Simulation summary

Within DFT-HSE06, the (110) surface of Mn2CoSn [F-43m] (8.4 Å film) is found to have a DOS near EF (about ±0.2 eV) of 0.299 states/eV per atom, a spin polarization near the Fermi level of -14.25 % and a largest single-site spin moment (m_max) of 4.178 μB.
the hexagonal Y3Pt2AuZn3 (10-10) surface [P-62m, no. 189] (t_film = 6.3 Å) was studied in DFT-HSE06, where its DOS near EF (about ±0.2 eV) equals 0.515 states/eV per atom.